{"compound": "hexagonal Ag3Gd3SiGe2", "space_group": "P-6", "method": "DFT (PBEsol)", "computed bandgap [eV]": 0.00}
{"compound": "hexagonal Rh2Cr(0001) surface", "space_group": "P6_3/mmc", "system": "12.7 Å film", "method": "DFT (LDA)", "computed bandgap [eV]": 0.00}